Computed values

1. cubic indium monophosphide in F-43m, antimony on the phosphorus sublattice at the In-core 30° Shockley partial dislocation, Burgers vector 1/6⟨112⟩, line along ⟨110⟩, glide plane (111), core structure: glide set, with its core atoms paired along the line, one defect per 16.7 Å of line: HSE06 on r2SCAN geometries (remark: the same calculation in r2SCAN missed its lab check in Si) binding energy to the dislocation (positive if they attract, Fermi level 0.83 eV above the valence band) 0.35 eV, binding energy to the dislocation (positive if they attract, Fermi level 1.33 eV above the valence band) 0.33 eV
2. cubic elemental silicon in Fd-3m, substitutional Ta on the Si site at the interstitial-type Frank partial dislocation, Burgers vector 1/3⟨111⟩, line along ⟨110⟩, fault plane (111), core structure: 5/7 ring, with every atom fourfold, one defect per 15.4 Å of line: DFT-r2SCAN (remark: this method missed its lab check) binding energy to the dislocation (positive if they attract, charge 0) 2.13 eV, binding energy to the dislocation (positive if they attract, charge +1) 2.11 eV